{"formula": "one CO molecule on free-standing graphene with a ten-atom hole (two fused rings) whose 8 rim atoms each carry one H", "case": "at the transition state for passing through", "xc": "r²SCAN+rVV10", "O-C bond length in the molecule [Å]": 1.138, "pore dilation (average lateral displacement of the closest sheet atoms away from the guest species) [Å]": 0.09, "greatest distance by which a membrane atom is displaced [Å]": 1.03, "energy penalty for distortion of the host sheet [eV]": 0.15, "net spin moment [μ_B]": 0.00}